Calculated properties

- amorphous 10:1:1 indium-gallium-zinc oxide, O atom (bonded to 1 In, 1 Ga and 1 Zn at 1.85 to 2.06 Å), defect-free quenched configuration #4: LAK on r2SCAN geometries (remark: such values missed their lab check; a learned potential made the glass) quadrupole coupling C_Q of ¹⁷O 5.22 MHz
- amorphous In-Zn oxide (In:Zn = 1:2), O atom (bonded to 1 In and 2 Zn; to 2 In and 2 Zn without the defect; 3.08 Å from the defect) at interstitial H (charge -1; as H on metal; nearest metals Zn at 1.5 Å, In at 2.2 Å, Zn at 2.5 Å, In at 2.6 Å and Zn at 2.8 Å): HSE06 on r2SCAN geometries (remark: such values missed their lab check; a learned potential made the glass; usually not the lowest form at this charge; includes a lasting rearrangement of the glass) quadrupole coupling C_Q of ¹⁷O -2.55 MHz